compound; space group; system; method; remark; conduction band minimum below the vacuum level [eV]; lab value
(001) KMnO4 surface; Pnma; 11.1 Å film; LDA+U; -; 5.52; -
(110) SrSnS2 surface; P21/m; 8.8 Å film; vdW-DF2; -; 3.12; -
(10-10) MgCd2Zn3S6 surface; P31m; 11.7 Å film; AM05; -; 3.67; -
CaGeO3; C2/c; (001) surface, 10.7 Å film; revTPSS; -; 2.54; -
BaMgAsF; -; (100) slab, about 11 Å thick (on the ordered crystal's own axes); HLE16; -; 2.40; -
CuGa2AsTe2; -; (100) slab, about 10 Å thick (on the ordered crystal's own axes), with Sb for the outermost As; HISS; -; 3.97; -
USb2O6; C2/m; two-dimensional (2D) nanosheet, 2 layers; rVV10; -; 4.51; -
(11-20) ilmenite-type ZnSiO3 surface; R-3; 9.5 Å film; LDA; -; 4.53; -
(101) Rb2PdBr4Cl2 surface; I4/mmm; 11.8 Å film; r2SCAN+rVV10; -; 5.55; -
(010) ordered PbS0.2Te0.8 surface; C2/m; 9.0 Å film; PBEsol; -; 3.88; -
(100) Ag2SnSTe2 surface; Cmc21; 6.6 Å film; r2SCAN; -; 4.32; -
Ga2TeS; P63mc; sheet, 2 layers; rSCAN; doubtful; 3.79; -
(100) GeSc2Te4 surface; I-4m2; 5.8 Å film; HSE06; -; 3.90; -
(100) RbSnCl3 surface; P21/m; 11.0 Å film; r2SCAN; -; 2.53; -
NbAsO5; P4/n; (100) surface, 9.9 Å film; r2SCAN; -; 5.37; -
powellite (CaMoO4); -; (001) surface, 8.5 Å film; LDA; -; 4.45; -
(10-10) RbNiBr3 surface; P63/mmc; 6.3 Å film; optPBE-vdW; not the ground state; 4.32; -
(010) ordered PbS0.25Se0.75 surface; C2/m; 4.3 Å film; HISS; -; 3.02; -
(110) Cs2LuAgF6 surface; Fm-3m; 9.7 Å film; N12-SX; -; 2.78; -
(110) ScCuSe2 surface; C2/m; 11.1 Å film; r2SCAN; -; 4.11; -
(101) ZnAl2Se4 surface; I-42m; 9.7 Å film; vdW-DF2; -; 4.32; -
ordered InSe0.5S0.5; P63mc; two-dimensional (2D) nanosheet, 1 layer; MS-B86bl; doubtful; 4.21; -
(100) BeHg3Te4 surface; I-42m; 9.4 Å film; TASK; -; 4.60; -
PbSnTe2; -; (11-20) film, about 9 Å thick ({110} on the underlying cubic axes); PBEsol; -; 3.98; -
(010) BaCuBiSe3 surface; P21/m; 8.3 Å film; r2SCAN; -; 3.18; -
Cd2SeTe; Cm; (010) surface, 6.7 Å film; HISS; -; 3.55; -
ordered SnS0.25Se1.75; Cm; two-dimensional (2D) nanosheet, 1 layer; HSE03; doubtful; 5.11; -
(100) GaAl2N3 surface; I-4m2; 9.4 Å film; TM; -; 3.35; -
Pb2CdO2Cl2; C2/m; two-dimensional (2D) nanosheet, 2 layers; HSE06; -; 2.79; -
hexagonal La2O3; P-3m1; (10-11) surface, 11.8 Å film; PBEsol; -; 1.09; La2O3 (P-3m1): electron affinity = 1.9 eV
MgInVCl6; P312; (11-20) surface, 12.6 Å film; r2SCAN; -; 5.77; -
(100) GaAlAsSb surface; Pmm2; 14.6 Å film; PBEsol; -; 4.30; -